DFT results

r²SCAN on HSE06 geometries gives a nearest-neighbor Sc_Hf–Zr_Hf pair in ferroelectric orthorhombic HfO2 (charge 0, spin 1/2, about C1 symmetry, nucleus: Sc with 7 O at 2.11 to 2.30 Å, part of the defect, 2.16 Å from the atom with the most spin) (remark: the electron may be partly the host's own) a N↑ − N↓ in the atom's Voronoi cell of -0.012 electrons.